InSc$_{2}$LaN (P4/mmm) by HISS (remark: doubtful: the cell and its end members may not have kept one structure) => energy of mixing ΔE$_{mix}$ (reference states: Sc$_{3}$InN and La$_{3}$InN, both in space group Pm-3m) 172.7 meV/atom
La2ScInN (P4/mmm) by r2SCAN+SOC (remark: doubtful: the cell and its end members may not have kept one structure) => energy of mixing ΔE$_{mix}$ (reference states: Sc$_{3}$InN and La$_{3}$InN, both in space group Pm-3m) 95.95 meV/atom